[optB86b-vdW on r²SCAN geometries] OsAl [No. 221], Na diffusion via vacancies, on Al's site, paired with a vacancy of Al, rich limits set by the pure elements or spontaneous vacancies, ignoring other compounds (remark: the same calculation in r2SCAN missed its lab check; a lower, disordered structure isn't counted; diffusion in real samples may be far faster): activation energy for diffusion including vacancy formation in the osmium-rich limit = 4.99 eV, activation energy for diffusion including vacancy formation in the aluminum-rich limit = 5.73 eV